Simulation summary

ReMoB2 (P2/c), (2,2) superlattice
functional: TM
remark: doubtful: it includes the strain energy of another functional's geometry
formation enthalpy: -0.38 eV atom⁻¹

Sr4RhAu (P4/mmm), 1 + 1 superlattice
functional: WC
N(E) within ~0.4 eV of EF: 0.441 states/eV per atom

Ta5V5Cu2 (Pmmm), (1,1) superlattice
functional: vdW-DF2
N(E) within ~0.4 eV of EF: 1.245 states/eV per atom

ZrIr2Si (Cmcm)
functional: vdW-DF-cx
remark: doubtful: it includes the strain energy of another functional's geometry
formation enthalpy: -0.97 eV atom⁻¹

Mo2IrCo (P4/mmm)
functional: DFT-LDA
N(E) within ~0.4 eV of EF: 0.744 states/eV per atom

MoWRhCo (Pmmm), 1 + 1 superlattice
functional: r2SCAN meta-GGA
ρ: 13.41 g cm⁻³
average nearest-neighbor distance: 2.634 Å
unit cell dimension a: 2.690 Å
cell length b: 5.378 Å
c-axis length: 7.562 Å
average bond length from W to its 12 closest atoms: 2.684 Å

CsKCAs2 (C2/m), 4 + 4 superlattice
functional: DFT (PBEsol)
calculated bandgap energy: 1.23 eV

CaNiPdGeSi (P4/nmm), (1,1) superlattice
functional: DFT (PBEsol)
compression modulus: 114 GPa

CoNiGa2 (P4/mmm), (3,3) superlattice
functional: mBEEF
N(E) within ~0.4 eV of EF: 0.455 states/eV per atom
spin polarization P close to the Fermi level: 5.08 %
maximum spin magnetic moment on a single atom: 0.731 μ_B

K2Na2PoTe (P4/nmm), (2,2) superlattice
functional: HSE06 hybrid DFT
ρ: 3.504 g cm⁻³
average nearest-neighbor distance: 3.309 Å
unit cell dimension a: 5.099 Å
c-axis length: 16.79 Å
average bond length from Po to its 9 closest atoms: 3.497 Å
average bond length from Te to its 9 closest atoms: 3.455 Å

CuAgAl2O4 (R-3m), (2,2) superlattice
functional: BLYP
effective mass of electrons: 1.12 m0

Ca2ZnCdP2 (Cm), (1,1) superlattice
functional: DFT (PBEsol)
volume: 22.0 Å^3/atom

TiNbAl2 (P4/mmm), 2 + 2 superlattice
functional: PET-OMat-S (machine-learned potential)
polycrystalline shear modulus in the Voigt-Reuss-Hill approximation: 52.06 GPa
Hill Young's modulus EH: 137.3 GPa
elastic stiffness c11: 242.8 GPa
elastic stiffness c12: 47.82 GPa
elastic stiffness c13: 99.69 GPa
elastic stiffness c33: 158.0 GPa

InBr (Fm-3m)
functional: AFQMC
compression modulus: 18 GPa

Y5C (R-3m)
functional: vdW-DF-C09
N(E) within ~0.4 eV of EF: 1.249 states/eV per atom

Ti2FeIr (Fm-3m)
functional: PBEsol+SOC
net magnetic moment μ: 0.19 μB per atom

PdPtNi6 (P-6m2), (1,1) superlattice
functional: PET-OMat-S (machine-learned potential)
polycrystalline shear modulus in the Voigt-Reuss-Hill approximation: 64.95 GPa
Hill Young's modulus EH: 175.6 GPa
largest normal-mode wavenumber at the simulation cell's Brillouin-zone center: 261.9 1/cm
Poisson's ratio νH in the Hill approximation: 0.352
longitudinal sound velocity vl (polycrystalline): 5.031 km/s
transverse wave speed cT in a polycrystalline solid: 2.404 km/s

LaYAu2O4 (P-6m2), (2,2) superlattice
functional: r2SCAN meta-GGA
ρ: 7.921 g cm⁻³
average nearest-neighbor distance: 2.100 Å
unit cell dimension a: 3.720 Å
c-axis length: 23.99 Å
average bond length from Y to its 6 closest atoms: 2.333 Å
average bond length from La to its 6 closest atoms: 2.396 Å

Ti4GaCuZn6 (P2/m), 1 + 1 superlattice
functional: DFT-LDA
net magnetic moment μ: 0.27 μB per atom

CoPdB2 (Pmc21), (1,1) superlattice
functional: AM05
N(E) within ~0.4 eV of EF: 0.497 states/eV per atom

Ru4SiGe (P21/c), 2 + 2 superlattice
functional: MACE-MPA-0 (machine-learned potential)
polycrystalline shear modulus in the Voigt-Reuss-Hill approximation: 98.30 GPa
Hill Young's modulus EH: 265.1 GPa
Poisson's ratio νH in the Hill approximation: 0.349
longitudinal sound velocity vl (polycrystalline): 6.419 km/s
transverse wave speed cT in a polycrystalline solid: 3.094 km/s
elastic Debye temperature θD: 433.7 K

AuInGeSe2S2 (P-4), (2,2) superlattice
functional: MS0
remark: doubtful: it includes the strain energy of another functional's geometry
formation enthalpy: -0.28 eV atom⁻¹

hexagonal TaB2
functional: BEEF-vdW
formation enthalpy: -0.65 eV atom⁻¹
experiment: formation enthalpy = -52 kcal/mol (AlB2 type, 298 K)

Ba2Sr2SeSTe2 (Pmm2), (1,1) superlattice
functional: DFT-LDA
effective mass of electrons: 0.35 m0